{"compound": "HfTa2NbC4", "space_group": "R3m, #160", "method": "LDA", "average DOS within approximately ±0.2 eV of the Fermi level [states/eV per atom]": 0.297}
{"compound": "TiAu4", "space_group": "I4/m, #87", "method": "r2SCAN", "remark": "doubtful: the average over energy may be far from the value at the Fermi level itself, and can even change the other way", "average DOS within approximately ±0.2 eV of the Fermi level [states/eV per atom]": 0.649}
{"compound": "BaZn2Al(11-20) surface", "space_group": "R3m, #160", "system": "6.5-Å-thick slab", "method": "rMS-RPBEl", "remark": "doubtful", "average DOS within approximately ±0.2 eV of the Fermi level [states/eV per atom]": 0.700}
{"compound": "PtNi3Cu2Al4", "space_group": "P3m1", "system": "(11-20) surface, 4.0 Å film", "method": "HSE06", "average DOS within approximately ±0.2 eV of the Fermi level [states/eV per atom]": 0.397}